DFT results

r2SCANh run on ZnSn(BO3)2 (R-3, rhombohedral) finished: computed energy band gap = 4.98 eV
HSE06 run on Sr8Ga8O19 (Cm) finished: computed energy band gap = 3.25 eV